Calculated properties

compound & symmetry & functional & (ρλ)_max (worst transport axis) [×10⁻¹⁶ Ω m²] \\
\hline
barium strontium antimonide Ba$_{2}$SrSb$_{2}$ & P4/mbm, #127 & r2SCAN+rVV10 & 929 \\
intermetallic Nb$_{2}$VFe$_{3}$ & R$\bar{3}$m, #166 & r2SCAN & 32.7 \\